First-principles data

When BaIn2As2 (space group R-3m) is calculated with r2SCAN+rVV10, the volume is 29.9 Å³/atom. When Mn2FePt8 (space group C2/m, no. 12) is calculated with r2SCAN meta-GGA, the volume is 14.9 Å³/atom. We ran r2SCAN+rVV10 on RbNpH2Cl8 (space group P-1, no. 2) and found that its volume is 28.0 Å³/atom. We ran r2SCAN meta-GGA on Y2Pd5Ga3 (space group Cmc2_1, no. 36) and found that its volume is 17.4 Å³/atom. We ran r2SCAN meta-GGA on La2MgSiO6 (space group R-3, no. 148) and found that its volume is 11.1 Å³/atom. We ran r2SCAN meta-GGA on Ca2Ag3RuO6 (space group C2/m) and found that its volume is 14.9 Å³/atom. We ran r2SCAN+rVV10 on Sr2CaAl2As4 (space group C2/m) and found that its volume is 24.9 Å³/atom. When FeRh4ZnGa2 (space group P4/mmm, no. 123) is calculated with r2SCAN meta-GGA, the volume is 13.4 Å³/atom. We ran r2SCAN+rVV10 on Tl3Sc2InSe6 (space group C2/m, no. 12) and found that its volume is 26.1 Å³/atom. We ran r2SCAN+U on Fr3NpF7 (space group Cm, no. 8) and found that its volume is 25.8 Å³/atom. We ran r2SCAN+U+rVV10 on CdMn2SnCl8 (space group P2/m, no. 10) and found that its volume is 24.6 Å³/atom. We ran r2SCAN meta-GGA on Mg3RhAl3Si2 (space group P-62m, no. 189) and found that its volume is 16.9 Å³/atom. When Mg2Rh4GaSn (space group P4/mmm, no. 123) is calculated with r2SCAN meta-GGA, the volume is 14.7 Å³/atom. We ran r2SCAN meta-GGA on ordered Sc3AsTe1.5Se0.5 (space group C2/m, no. 12) and found that its volume is 22.9 Å³/atom. We ran r2SCAN meta-GGA on Ti6CSe2 (space group C2/m, no. 12) and found that its volume is 14.8 Å³/atom. We ran r2SCAN+U on TiAsO4 (space group Cm, no. 8) and found that its volume is 13.1 Å³/atom. When Pu3SeBr7 (space group P3m1) is calculated with r2SCAN+rVV10, the volume is 35.6 Å³/atom. When LaCuI (space group P-3m1, no. 164) is calculated with r2SCAN+rVV10, the volume is 30.5 Å³/atom. We ran r2SCAN meta-GGA on Ba2Zn5Si (space group Cmcm, no. 63) and found that its volume is 23.3 Å³/atom. When Zr2ON2 (space group C2/m, no. 12) is calculated with r2SCAN meta-GGA, the volume is 14.1 Å³/atom. We ran r2SCAN meta-GGA on Ca2Rh5InGa2 (space group P4/mbm, no. 127) and found that its volume is 17.1 Å³/atom. We ran r2SCAN meta-GGA on Li2FePd3O8 (space group R-3m, no. 166) and found that its volume is 11.1 Å³/atom. We ran r2SCAN+rVV10 on Cs2Cu2PaSe4 (space group C2/m) and found that its volume is 27.8 Å³/atom. We ran r2SCAN meta-GGA on CaMgPtIn (space group Amm2, no. 38) and found that its volume is 22.5 Å³/atom.